Calculated properties

unsaturated bond on a Ga atom bonded to three N atoms, close to the interface of SiO2 on the polar faces of GaN, 0.7 Å into the GaN from interface 1, the Ga face, (0001), of GaN against SiO2, total charge 0, reaction: among the atoms of Ga-H + HF, a step that breaks Ga-O and F-H and forms Ga-F and H-H by r²SCAN+rVV10 (remark: one path at one site in one model; the H2 is bound to the site; an end point may not be fully relaxed; not checked against measurements) => energy of the reaction's starting structure, taking the isolated uncharged passivated site plus HF in vacuum as zero -0.38 eV